Simulation summary

TiWN2 (P-6m2), C substituting for N, 5.56% C by GGA-PBEsol -> density of states within about 0.4 eV of the Fermi energy 0.257 states/eV per atom